First-principles data

Calculations on a zirconium–sulfur defect pair (Zr(Hf)–S(O)) in m-hafnium oxide (in its lowest form at each charge) with DD-r2SCAN (remark: the supercell may bias an open shell's anisotropy; not checked against measurements) yield a slope of the formation energy with tensile biaxial strain in the (001) plane (charge -1, Fermi level at the valence band top) of -333 meV/% and a slope of the formation energy with tensile strain under uniaxial stress along [100] (charge -1, Fermi level at the valence band top) of -73 meV/%.
With rev-vdW-DF2, we obtain for the band of the bend of CH bonded to two C and Hf (the 6th highest in wavenumber of 6 such; 6 modes per cell) at the reacting site after the step O-H* + HfCp2Cl2 → O-Hf(C5H5)2Cl* + HCl on OH-terminated α-cristobalite SiO2(101) with 4.9 single Si-OH groups per nm² (1.6 nm² cell) (remark: such values missed their lab check in r2SCAN+rVV10; the product may have lower forms) a harmonic wavenumber (intensity-weighted mean) of 814 cm-1.